Calculated properties

crystal  case  functional  remark  surface energy per unit area [J/m²]
Cu3Au-type VPt3(111) slab  13.6 Å film  DFT (PBE)  -  1.70
zincblende GaN(110) slab  9.6 Å film  DFT (PBE)  doubtful: it includes the strain energy of another functional's geometry  1.75